Within DFT-r2SCAN, V3WRu2 [P4/mmm] is found to have a shortest V–Ru bond length of 2.60 angstrom and a shortest V–W bond length of 2.61 angstrom. Within r²SCAN+U, Cr$_{2}$MnF$_{8}$ [I$\bar{4}$2m] is found to have a mean Mn spin magnetic moment including the spin polarization it induces of 5 Bohr magnetons and a mean Cr spin magnetic moment including the spin polarization it induces of 3 Bohr magnetons. MgCuP$_{2}$O$_{7}$ [P$\bar{1}$] was studied in DFT-r2SCAN, where its conduction-band effective mass equals 17.00 m₀. Within DFT-r2SCAN, ordered BaMg$_{2}$In$_{0.5}$Ga$_{1.5}$ [P$\bar{4}$m2] is found to have an absolute value of the nuclear quadrupole coupling constant of indium of 252 MHz and a highest pure quadrupole resonance frequency of indium of 41.9 MHz. AlZn$_{3}$Au$_{4}$Ba$_{2}$ [P$\bar{4}$m2] was studied in DFT-r2SCAN, where its compression modulus equals 66 GPa. Within DFT-r2SCAN, ZnNb$_{2}$Hf$_{2}$ [I4/mmm] is found to have a bare plasma frequency ω$_{pl}$ of 5.15 eV, a r.m.s. Fermi speed of 4.22 ×10⁵ m/s, a ρλ of 8.22 ×10⁻¹⁶ Ω m², a smallest principal plasma frequency of 3.36 eV, an ω$_{p}$,max of 5.84 eV and a ρ × λ (best axis) of 6.30 ×10⁻¹⁶ Ω m². Within DFT-HSE06, Cs2Sn2O3 [I213] is found to have a computed smallest direct band-gap energy E$_{g}$,dir of 2.16 eV, a computed fundamental gap including spin–orbit effects of 2.05 eV and a computed min. direct gap (incl. SOC) of 2.05 eV. Na2BaTiSe4 [I-42m] was studied in r²SCAN+rVV10 shifted to the HSE06 gap, where its ordinary refractive index at 589 nm equals 2.48 and its n$_{c}$(589 nm) equals 2.47. Within DFT-r2SCAN, GaCa$_{6}$N$_{5}$ [P6$_{3}$/mcm] is found to have an elastic stiffness constant C$_{11}$ of 155 GPa, an elastic stiffness constant C$_{12}$ of 56.7 GPa, an elastic stiffness constant C$_{13}$ of 29.6 GPa, an elastic stiffness constant C$_{33}$ of 166 GPa and an elastic stiffness constant C$_{44}$ of 16.1 GPa. Within DFT-r2SCAN, SrLaSn [P63/mmc] is found to have a Sr-site V$_{zz}$ of 2.33 ×10²¹ V/m², an EFG asymmetry parameter η at the Sr site of 0.00, an absolute value of the nuclear quadrupole coupling constant of strontium of 17.2 MHz, a highest pure quadrupole resonance frequency of strontium of 2.86 MHz, a La-site V$_{zz}$ of -3.78 ×10²¹ V/m² and an EFG asymmetry parameter η at the La site of 0.00. Within DFT-r2SCAN, Bi$_{2}$Pd$_{3}$Ca$_{2}$ [C2/m] is found to have a bare plasma frequency ω$_{pl}$ of 3.75 eV, a r.m.s. Fermi speed of 5.33 ×10⁵ m/s, a ρλ of 19.9 ×10⁻¹⁶ Ω m², a smallest principal plasma frequency of 2.58 eV, an ω$_{p}$,max of 4.69 eV and a ρ × λ (best axis) of 13.7 ×10⁻¹⁶ Ω m². Al$_{3}$Pd$_{2}$Ce [P6/mmm] was studied in DFT-r2SCAN, where its shortest Pd–Al bond length equals 2.64 angstrom and its shortest Ce–Pd bond length equals 3.14 angstrom.